Simulation summary

Within HSE06, the (101̄0) Ni₃Au₂CuSn₆ surface (P3̄m1) (3.5 Å thick layer) is found to have a work function φ of 4.47 eV.

Within r2SCAN+SOC, the (112̄0) LaIrGe surface (P6₃/mmc) (4.3 Å thick layer) (remark: doubtful) is found to have a work function φ of 3.25 eV.

Within LDA, a (100) film of Mg4CuZn (about 13 Å thick, with Ca for the outermost Mg) is found to have a work function φ of 2.59 eV.

A thin (001)-oriented layer of In₂Se (roughly 9 angstroms thick) was studied in HSE12s, where its work function φ equals 3.92 eV.

The (100) surface of Cu8In (I4/mmm) (15.5 Å film) was studied in r2SCAN+D3(BJ), where its work function φ equals 4.30 eV.

the (0001) NbRu₃ surface (P6₃/mmc) (6.5 Å thick layer) was studied in rev-vdW-DF2, where its work function φ equals 4.95 eV.

Within HSE06, the (001) surface of TiPd4Ni3Ge4 (P-42m) (12.8 Å film) (remark: doubtful) is found to have a work function φ of 4.54 eV.

Within PBEsol, the (10-10) surface of Sc3PdAl3Si2 (P-62m) (11.4 Å film) is found to have a work function φ of 3.36 eV.

Within LDA, the (101) surface of V8Cr (I4/mmm) (5.6 Å film) is found to have a work function φ of 4.07 eV.

Within PBEsol, the (112̄0) BaCa₂Zn₂Ga₂ surface (R3̄m) (6.8 Å thick layer) is found to have a work function φ of 2.97 eV.

the (110) AgCu₃ surface (P4/mmm) (9.5 Å thick layer) was studied in r²SCAN (remark: doubtful), where its work function φ equals 4.42 eV.

the (0001) CaAu₃Zn₃ surface (P6₃/m) (4.2 Å thick layer) was studied in r²SCAN (remark: doubtful), where its work function φ equals 3.58 eV.

The (010) surface of CuTiGe (Pnma) (9.5 Å film) was studied in r2SCAN+SOC, where its work function φ equals 4.44 eV.

Within LDA, the (110) CoNi₅ surface (P4/mmm) (6.9 Å thick layer) is found to have a work function φ of 5.22 eV.

Within HSE06, the (110) Sc₅RuPd₄ surface (P4/mmm) (6.9 Å thick layer) is found to have a work function φ of 3.76 eV.

Within HSE12s, the (110) surface of Ti4Ru5Ga (P4/mmm) (8.6 Å film) is found to have a work function φ of 4.52 eV.

Within HSE06, the (100) ZrAl₂Si surface (I4/mmm) (9.6 Å thick layer) is found to have a work function φ of 4.45 eV.

Within r²SCAN, the (100) Zr₂AuAg surface (I4/mmm) (10.6 Å thick layer) is found to have a work function φ of 3.75 eV.

Within r2SCAN+rVV10, the (10-10) surface of CoNi2Cu2 (P-3m1) (8.6 Å film) is found to have a work function φ of 4.52 eV.

Within PBEsol, the (112̄0) La₄AuAg₂Ga surface (R3̄m) (7.9 Å thick layer) is found to have a work function φ of 3.16 eV.

Within r2SCAN+D3(BJ)-ATM, the (100) VSnO₄ surface (I4₁md) (9.8 Å thick layer) is found to have a work function φ of 5.27 eV.

the (110) Sr₄Mg₃Zn₂ surface (C2/m) (17.0 Å thick layer) was studied in r²SCAN, where its work function φ equals 2.58 eV.

Within r²SCAN, the (112̄0) YAuSi surface (P6₃mc) (8.5 Å thick layer) is found to have a work function φ of 3.94 eV.

A (110) film of Sn3AsTe2 (about 12 Å thick (on the ordered crystal's own axes), with Pb for the outermost Sn) was studied in HSE12s (remark: doubtful: this k-mesh is coarse for a metal), where its work function φ equals 4.37 eV.

the (010) InGeTe₃ surface (P2₁/m) (8.5 Å thick layer) was studied in r²SCAN, where its work function φ equals 5.22 eV.

Within rev-vdW-DF2, the (101) Nb₄Sn₃ surface (I4/mmm) (3.5 Å thick layer) is found to have a work function φ of 3.96 eV.

Within MS0, the (101̄0) MgIrGe surface (P6̄2m) (22.8 Å thick layer) is found to have a work function φ of 4.18 eV.

Within r2SCAN+D3(BJ)+SOC, the (0001) Fr₃As surface (P6₃/mmc) (22.7 Å thick layer) (remark: doubtful) is found to have a work function φ of 1.62 eV.

the (100) Co₂PdSi₂ surface (P4/mbm) (9.9 Å thick layer) was studied in r²SCAN (remark: doubtful: the cells may be in different spin or electronic states, so their differences needn't come from the stated change), where its work function φ equals 4.82 eV.

Within AM05, the (110) Sr₂Ca surface (I4/mmm) (11.6 Å thick layer) is found to have a work function φ of 0.98 eV.

the (010) Mg₂ZrIr₃ surface (Cmmm) (6.7 Å thick layer) was studied in PBEsol, where its work function φ equals 4.56 eV.

A neutral Se vacancy (site 5 of 6) in a sheet of TiSnSSe3 (36-atom cell) was studied in HSE12s (remark: doubtful), where its work function φ equals 5.51 eV.